DFT results

DFT (PBEsol) gives TiPd (space group P4/nmm) an elastic constant C13 of 135.8 GPa, an elastic constant C33 of 215.6 GPa, an elastic constant C44 of 84.10 GPa and a Poisson's ratio (Hill average) of 0.368.